Simulation summary

Pb2MgReO6 (lead magnesium rhenium oxide) (Fm-3m, #225) by r²SCAN -> minimum plasma energy over polarizations 2.34 eV, α_sol (flat surface) 76 %, visible light transmittance of a film 200 nm thick 65 %, R(633 nm) 19 %, −ε′/ε″ (633 nm) 0.00, absolute reflectance anisotropy between polarizations at 633 nm 0 points
SrSc2Te4 (strontium scandium telluride) (P2/m, #10) by HSE06 -> computed band gap 0.93 eV
CsZr2Te6 (Immm) by LDA -> volume 31.3 Å³ per atom
RhO(OH) (Pmn21) by r²SCAN -> net magnetization 0.00 Bohr magnetons per atom
LaC6 (R-3m) by r²SCAN -> net magnetization 0.00 Bohr magnetons per atom
Y3Th12P16 (Im-3m) by r²SCAN -> ΔEf -1.70 eV per atom
caesium lithium molybdate (CsLiMoO4) (Cm, #8) by r²SCAN+rVV10 -> static relative permittivity 5.5
Ti2NiN (titanium nickel nitride) (Cmcm, #63) by r²SCAN -> net magnetization 0.00 Bohr magnetons per atom